Calculated properties

Task: estimate the rev-vdW-DF2//r2SCAN+rVV10 result for the reaction O-H* + RuCpEt(CO)2 → O-Ru(C5H5)(CO)2* + C2H6 (RuCpEt(CO)2 = dicarbonyl(cyclopentadienyl)(ethyl)ruthenium) on methylated amorphous SiO2 (a model of SiOCH), with 2.8 Si-CH3 and 1.4 OH per nm² (1.45 nm² cell) (remark: not checked against measurements; one patch of a glass that a learned potential made; the slab may have a lower form).
Answer: reaction energy from the separated reactants to the adsorbed products -0.77 eV, overall reaction energy, separated reactants to separated products -0.46 eV and ΔE_des (gaseous product) 0.31 eV

Task: estimate the RPBE//r2SCAN+rVV10 result for the reaction Br* + H* → HBr(g) (recombinative desorption) at two neighbouring rebonded atoms at a step's foot (Si-Br and Si-H) on stepped Si(001)-(2×1) with rebonded SB steps, H-terminated except at the reaction site (in-plane supercell area 4.73 nm²) (remark: not checked against measurements).
Answer: energy change of reaction, final state = separated products 2.82 eV, ΔE_rxn (adsorbed products, before desorption) 2.76 eV and desorption energy of the volatile product 0.06 eV

Q: What does PBE0-D3(BJ) on r2SCAN+rVV10 geometries give for the reaction Si-Si + NH3 → Si-NH2 + H-Si of one molecule with one Si-Si bond in hydrogenated amorphous silicon-carbon alloy (a-SiC:H) with 42 at.% H (model composition Si₄₀C₄₄H₆₀) (typical-bond average, N = 3) (remark: the same calculation in r2SCAN+rVV10 missed its lab check on reaction energies; the glass is a bond-switching model; many such bonds gave no path; at some sites the attacked bond doesn't fully break)?
A: The product-state energy with the free molecule plus empty glass as the zero of energy (negative = more stable) is 1.13 eV.

Q: What does ωB97M-V//r2SCAN+rVV10 give for the reaction O-H* + HfCpCl3 → O-Hf(C5H5)Cl2* + HCl (HfCpCl3 = trichloro(cyclopentadienyl)hafnium) at a full inhibitor layer of bis(dimethylamino)dimethylsilane (bound by SiMe2(NMe2)2 + H* → SiC4H12N* + C2H7N; 1.7 per nm²) on a-HfO₂ with an OH site density of 6.7 sites/nm² (in-plane cell area 1.19 nm²) (remark: not checked against measurements; one patch of a glass that a learned potential made)?
A: The overall reaction energy, separated reactants to separated products is 0.54 eV.

Q: What does optB88-vdW//rev-vdW-DF2 give for the reaction CH3C(CH2)CH2* → tmm* + H* on Ru/Si-terminated CsCl-type RuSi(110) (tmm: trimethylenemethane) (remark: not checked against measurements)?
A: The reaction energy with each species adsorbed separately is 0.41 eV.

Q: What does HSE06-D3(BJ)//r2SCAN+rVV10 give for the reaction C6H6N* + H2O → aniline + OH* at a full inhibitor layer of aniline (bound by aniline + OH* → C6H6N* + H2O; 4.2 per nm²) on Cu₂O(100) slab with 5.6 bridge-bonded OH per nm² (native Cu oxide model) (in-plane cell area 1.43 nm²) (remark: r2SCAN+rVV10 missed its lab check on layers' densities and losses; the gaseous product is hardly bound there)?
A: The reaction energy from the separated reactants to the adsorbed products is 1.07 eV.

Q: What does RPBE//rev-vdW-DF2 give for the reaction CH3CH2CH2C* → CH3CH2CHC* + H* on Rh(211) (remark: not checked against measurements)?
A: The reaction energy with each species adsorbed separately is -0.13 eV.

Task: estimate the r2SCAN+rVV10 result for the reaction InMe3 → InMe2* + Me* (dissociative adsorption) on bare Ru(0001) facet (in-plane supercell area 1.01 nm²) (remark: not checked against measurements).
Answer: ΔE_rxn from the separated reactants to the product -2.92 eV and reaction energy at the most stable site found, from separated reactants to product -3.01 eV

Q: What does optB88-vdW//rev-vdW-DF2 give for scission of surface-bound CC(O)CHCO into surface-bound OCCHCO and a carbon adatom on Co(0001) (remark: not checked against measurements)?
A: The reaction energy with each species adsorbed separately is -0.12 eV.

Task: estimate the r2SCAN+rVV10 result for the reaction Cl* + H* → HCl(g) (recombinative desorption) at neighbouring atoms of two dimers in one row (Ge-Cl and Ge-H) on otherwise H-passivated Ge(001)-(2×1) surface with the first atom dimerized with a single B atom (B left uncapped by H, simulation cell 2.56 nm² in area) (remark: not checked against measurements).
Answer: energy change of reaction, final state = separated products 2.22 eV

Q: What does r2SCAN+rVV10//rev-vdW-DF2 give for the reaction SiClOC(CH3)(CHC(CH3)(O))* → SiOC(CH3)(CHC(CH3)(O))* + Cl* on Ni/Si-terminated NiSi(010) (axes b < a < c) (remark: not checked against measurements)?
A: The reaction energy with each species adsorbed separately is 0.31 eV.

Task: estimate the RPBE//r2SCAN+rVV10 result for the reaction Ru(tmm)(CO)3 → RuC7H6O3* (in which its C bonds to the surface's N; Ru(tmm)(CO)3 = tricarbonyl(trimethylenemethane)ruthenium) on TiN (100), bare (in-plane cell area 1.16 nm²) (remark: not checked against measurements).
Answer: reaction energy from the separated reactants to the adsorbed products 0.86 eV

Q: What does r2SCAN+rVV10//rev-vdW-DF2 give for Al(CH₃CH(CH₃)O)I(ads) → Al(CH₃CH(CH₃)O)(ads) + I(ads) on γ-TiAl(110) (Al termination) (remark: this method puts whole depositions too far uphill; the slab's lower magnetic state isn't used)?
A: The reaction energy with each species adsorbed separately is 0.77 eV.

Task: estimate the ωB97M-V//r2SCAN+rVV10 result for the reaction O-H* + MoCp2H2 → O-MoH(C5H5)2* + H2 (MoCp2H2 = bis(cyclopentadienyl)dihydridomolybdenum) on a-Al₂O₃ with an OH site density of 7.2 sites/nm² (in-plane cell area 1.11 nm²) (remark: not checked against measurements; one patch of a glass that a learned potential made; the slab has a lower form).
Answer: overall reaction energy, separated reactants to separated products 0.04 eV

Task: estimate the PBE0-D3(BJ) on r2SCAN+rVV10 geometries result for the reaction Si-N + NH3 → Si-NH2 + H-N of one molecule with one Si-N bond in amorphous Si3N4 (lowest found in a search over such bonds) (remark: the same calculation in r2SCAN+rVV10 missed its lab check on reaction energies; a learned potential made the glass; the attacked bond doesn't fully break).
Answer: product-state energy with the free molecule plus empty glass as the zero of energy (negative = more stable) -0.48 eV

Task: estimate the rev-vdW-DF2 result for CH₂CH(CH₂)O(ads) → CH₂CH(CH)O(ads) + H(ads) on the Ir(211) surface (remark: not checked against measurements).
Answer: reaction energy with each species adsorbed separately -0.42 eV